Computed values

When the hexagonal RbCaCO$_{3}$F (11$\bar{2}$0) surface (space group P$\bar{6}$m2) (5.1 Å thick film) is calculated with PBEsol, the surface energy is 0.4 J/m².